interstitial O near the interface of amorphous HfO2 on amorphous InGa3Zn2O8, 0.7 Å into the amorphous HfO2 from interface 1, bonded to 1 O at charge +2, bonded to 2 Hf + 2 Zn at charge -2 by DFT-HSE06 (remark: one site in one model; includes a wider rearrangement of the stack; not converged with the cell's size; its depth differs with its charge; this method missed its lab check; includes rebonding) => vertical transition level relative to the a-InGa3Zn2O8 valence band maximum, q = +1 → 0 3.52 eV, reorganisation energy released in charge state 0 after vertical charge transition from +1 2.12 eV, 1D configuration coordinate offset ΔQ, charge states +1/0 33.1 amu^½ Å
reaction HCOOH* → HCO* + OH* on Ru(0001) precovered with 1.3 cod per nm², 1.59 nm² cell, cod: 1,5-cyclooctadiene by harmonic transition-state theory on RPBE//rev-vdW-DF2 => log10 of the forward rate coefficient in s⁻¹ at 200 °C 7.3, log10 of the forward rate coefficient in s⁻¹ at 300 °C 8.2, log10 of the forward rate coefficient in s⁻¹ at 400 °C 8.8, lg(k_rev/s⁻¹) at 300 °C, site-normalised, unit coverages 7.3
baddeleyite-type HfO2, W–O complex (W_Hf–O_i), charge +1, spin 1/2, about C1 symmetry, nucleus: O with 1 O at 2.03 Å and 3 Hf at 2.09 to 2.19 Å, 2.03 Å from the atom with the most spin by DFT-HSE06 (remark: this charge is never the stable one) => p-orbital spin population in the atom's PAW sphere 0.349 electrons
the reaction CF3CHO* → CF3CO* + H* on Ir(111) precovered with 2.9 I per nm², 1.03 nm² cell by optB88-vdW//rev-vdW-DF2 (remark: the same calculation in rev-vdW-DF2 missed its lab check on clean surfaces' barriers; only an estimate, as no saddle converged; the clean surface's value is doubtful) => transition-state energy relative to that on the clean surface, both referenced to the gas phase -0.14 eV